Simulation summary

monoclinic HfCl₄ (hafnium tetrachloride) (P2/c) (-1% biaxial strain parallel to (001)) was studied in HSE06@PBE, where its calculated direct band gap equals 5.409 eV.
Within PBE0, ScInGaCrO6 (R3) is found to have a cell volume per atom of 10.9 Å³ per atom.
tetragonal FeCo₂Ni₉ (P4/mmm) was studied in LDA, where its magnetization M equals 0.94 μB/atom.
Within B3LYP, cyclododecasulfur (sulfur) is found to have a calculated direct band gap of 3.740 eV.
monoclinic AlVNb₂O₈ (Cm) (FM state) was studied in r²SCAN, where its magnetization M equals 0.17 μB/atom.
MgAl2SiO6 (P-3m1) was studied in r2SCAN+D3(BJ), where its electron band mass equals 0.48 mₑ.
tetragonal Ru₂CoAl₄ (P4/mmm) was studied in MACE-MPA-0 (machine-learned potential), where its heat of formation equals -0.55 eV atom⁻¹.
Within r²SCAN, hexagonal V₅Ge₃ (P6₃/mcm) (uniaxially strained by -1% along [1-100]) (remark: doubtful) is found to have a magnetization M of 0.28 μB/atom.
rhombohedral Zn₆S₅Se (R3m) was studied in PET-OMAD-S (machine-learned potential), where its cell volume per atom equals 19.7 Å³ per atom.
Within PBEsol, SrRh2Se6 (P-31m) is found to have an elastic constant C33 of 102.4 GPa, an elastic constant C44 of 22.29 GPa, a VRH Poisson's ratio of 0.362, a longitudinal wave velocity of the polycrystalline aggregate of 4.171 km/s, a polycrystalline transverse sound velocity of 1.938 km/s and an elastic Debye temperature θD of 229.0 K.
monoclinic CuAlSTe (C2) was studied in B1WC, where its calculated electronic band gap equals 1.76 eV.
monoclinic Ca₂LaGaCu₂Se₆ (Pm) was studied in HSE06, where its heat of formation equals -1.31 eV atom⁻¹.